triclinic C13H18N2O6 (No. 2); r2SCAN+rVV10; density-of-states mass of conduction electrons 7.3 mₑ; NC (300 K) 5e+20 per cm³; splitting between the lowest and second-lowest conduction bands 0.05 eV; hole effective mass mp* 3.5 mₑ; density of states effective mass of holes 6.1 mₑ; Nv at room temperature 3.8e+20 per cm³
rhombohedral RbFe(SeO3)(SeO4) (No. 166); r2SCAN+U; density-of-states mass of conduction electrons 7.6 mₑ; NC (300 K) 5.3e+20 per cm³; energy of the next same-spin conduction band above the lowest conduction band 0.01 eV; hole effective mass mp* 5.8 mₑ; density of states effective mass of holes 8.4 mₑ; Nv at room temperature 6.1e+20 per cm³
Li2GeSe3 (Cc); r2SCAN; density-of-states mass of conduction electrons 0.79 mₑ; NC (300 K) 1.8e+19 per cm³; splitting between the lowest and second-lowest conduction bands 0.59 eV; hole effective mass mp* 0.93 mₑ; density of states effective mass of holes 1.5 mₑ; Nv at room temperature 4.7e+19 per cm³
MoSb2O6 (P-1); r2SCAN; density-of-states mass of conduction electrons 2.7 mₑ; NC (300 K) 1.1e+20 per cm³; splitting between the lowest and second-lowest conduction bands 0.36 eV; hole effective mass mp* 1.7 mₑ; density of states effective mass of holes 3.7 mₑ; Nv at room temperature 1.8e+20 per cm³